Calculated properties

* zinc-blende indium(III) phosphide [F-43m], hydrogen interstitial (H_i), charge 0, spin 1/2, about C3v symmetry, nucleus: P with 4 In at 2.55 to 2.56 Å, 6.49 Å from the atom with the most spin, mean of 3 alike: DD-PBE0 on HSE06 geometries (remark: this charge is never the stable one; the isotropic part lacks core polarization) A_iso(³¹P) 45.7 MHz, ³¹P anisotropic hyperfine coupling constant b (A∥ = a + 2b) 5.15 MHz
* wurtzite gallium(III) nitride, fluorine–phosphorus complex (F_N–P_N), charge +1, spin 1/2, about C1 symmetry, nucleus: P with 4 Ga at 2.22 to 2.25 Å, part of the defect, 2.23 Å from the atom with the most spin: DD-PBE0 on HSE06 geometries (remark: this charge is never the stable one; the isotropic part lacks core polarization) A_iso(³¹P) 31.7 MHz, ³¹P anisotropic hyperfine coupling constant b (A∥ = a + 2b) 9.74 MHz
* zinc-blende GaP [F-43m], Te on P's site next to a vacancy of Ga, charge +1, spin 3/2, about C3v symmetry, nucleus: P with 4 Ga at 2.35 to 2.38 Å, 6.68 Å from the atom with the most spin, mean of 3 alike: r²SCAN on HSE06 geometries (remark: the ground state is unsure; the isotropic part lacks core polarization) A_iso(³¹P) 6.34 MHz, ³¹P anisotropic hyperfine coupling constant b (A∥ = a + 2b) 1.79 MHz